Computed values

r2SCAN meta-GGA predicts that TbMgSn (I4/mmm, #139) has a volume per atom of 26 Å^3/atom. r²SCAN+rVV10 predicts that FrLaMnSe3 (Cmcm) has a volume per atom of 34 Å^3/atom.